HSE06 predicts that an In_Zn center in tetragonal Cu2 Ge1 Te4 Zn1 (I-4, #82) (1/4 substitution) (remark: doubtful: it includes the strain energy of another functional's geometry) has an energy of substitution of 0.86 eV.
r2SCAN+rVV10 predicts that As substituting for Ge (site 4 of 6) in SnGe3Si (Cm) (1 in 18) has an energy of substitution of 0.64 eV.
r2SCAN gives a Pd_Ag center (14-fold site) in monoclinic Ag8 Cu4 La1 (C2/m, #12) (1/16 substitution) an energy of substitution of -0.63 eV.
PBEsol predicts that a Cu_Co center in tetragonal Co1 Mo1 Ti1 V1 (P4mm, #99) (1/8 substitution) has an energy of substitution of 0.49 eV.
r2SCAN predicts that a Mo_W center in tetragonal Cr2 V1 W1 (P4/mmm, #123) (1/8 substitution) has an energy of substitution of 0.06 eV.
OFR2 gives a Ti_Nb center in tetragonal Hf2 Nb1 Sb1 (P4/mmm, #123) (1/8 substitution) an energy of substitution of 0.10 eV.
r2SCAN gives a Se_P center in monoclinic Ge1 La4 P1 Te2 (P2/m, #10) (1/4 substitution) an energy of substitution of -0.89 eV.
rev-vdW-DF2 gives a Si_C center (site 2 of 2) in monoclinic C6 Nb1 Zr5 (C2/m, #12) (1/18 substitution) (remark: doubtful: it includes the strain energy of another functional's geometry) an energy of substitution of 2.61 eV.
r2SCAN+SOC gives a Sn_Zn center (site 2 of 2) in tetragonal Ag1 Ti12 Zn3 (P4/mmm, #123) (1/6 substitution) (remark: doubtful: it includes the strain energy of another functional's geometry) an energy of substitution of -0.88 eV.
HSE06 gives S substituting for Te in CuAlSeTe (Cc) (1 in 10) (remark: doubtful: it includes the strain energy of another functional's geometry) an energy of substitution of -0.74 eV.
r2SCAN+D3(BJ)-ATM+SOC gives a Ba_Rb center (site 2 of 2) in monoclinic Po3 Rb2 (Cc, #9) (1/12 substitution) (remark: doubtful: it includes the strain energy of another functional's geometry) an energy of substitution of -1.65 eV.
MACE-MPA-0 (machine-learned potential) predicts that a Mn_Ir center (4-fold site) in orthorhombic Ca2 Ir3 Pt1 Si4 (C222, #21) (1/9 substitution) has an energy of substitution of 1.11 eV.